Calculated properties

| compound | symmetry | system | functional | remark | result |
|---|---|---|---|---|---|
| amorphous Si3N4 with 4.3×10¹⁴ cm⁻² NH2 and 4.3×10¹⁴ cm⁻² NH | - | reaction [C6H5S]* + HfCp(NMe2)3 → NMe2* + [C6H5S]Hf(C5H5)(NMe2)2 (HfCp(NMe2)3 = (cyclopentadienyl)tris(dimethylamido)hafnium) at a full inhibitor layer of benzenethiol (bound by PhSH + NH2* → C6H5S* + NH3; 3.4 per nm²), 1.16 nm² cell, gas at 10 Pa | transition-state theory on r2SCAN+rVV10 | not checked against measurements; from a constrained structure, not a true saddle; its edge-sharing tetrahedra may be unusually reactive; one patch of a glass that a learned potential made; the final products' energy is unknown; the slab has a lower form; with estimated vibrations | log10 of the net turnover frequency in s⁻¹ at 150 °C, neglecting competing reactions -64.1; log10 of the net turnover frequency in s⁻¹ at 250 °C, neglecting competing reactions -52.7; log10 of the net turnover frequency in s⁻¹ at 350 °C, neglecting competing reactions -44.9 |
| Li2PdIn | F-43m | (110) top surface, current in that plane and perpendicular to [1-10], single crystal with fully diffuse surfaces | r2SCAN + a Boltzmann size-effect model | not checked against measurements; its bulk resistivity comes from a calculation that missed its lab check | square-wire resistivity at 295 K and 5 nm linewidth 27.6 μΩ·cm; square-wire resistivity at 295 K and 10 nm linewidth 17.8 μΩ·cm; square-wire resistivity at 295 K and 20 nm linewidth 12.8 μΩ·cm |
| the reaction Ti(N(CH3)2)3(Cp)* → Ti(N(CH3)2)3* + (Cp)* on Al-terminated Al3Ti(110) | - | - | r2SCAN+rVV10//rev-vdW-DF2 | this method puts whole depositions too far uphill | ΔE_rxn (species adsorbed separately) -0.93 eV |
| orthorhombic Pca2_1 ZrO2 doped with Sn on 3.12% of the cation sites, with uncompensated vacancies on 1.56% of the O sites | - | stress-free, one quasi-random Zr31SnO63 cell, single domain, axis 1 the long one and 3 along the polarization as counted from fluorite | r2SCAN+rVV10 | not checked against measurements | piezoelectric tensor component e33 -1.50 C m⁻²; piezoelectric tensor component e31 -1.73 C m⁻²; piezoelectric tensor component e32 -2.04 C m⁻²; piezoelectric tensor component e15 -0.28 C m⁻²; piezoelectric tensor component e24 0.73 C m⁻² |